Computed values

1. 4H-SiC in P6₃mc, Be–Ti complex (Be_Si–Ti_Si), 4H polytype, charge -1, spin 1/2, on the hexagonal site of Si and the quasi-cubic site of Si, about C1 symmetry, nucleus: Si with 4 C at 1.86 to 1.90 Å, 1.86 Å from the atom with the most spin, the 3rd highest in isotropic coupling's size of 3 such: PBEsol on HSE06 geometries (remark: the isotropic part lacks core polarization) isotropic ²⁹Si hyperfine coupling a 15.7 MHz, axial ²⁹Si hyperfine coupling b (A∥ = a + 2b) 0.15 MHz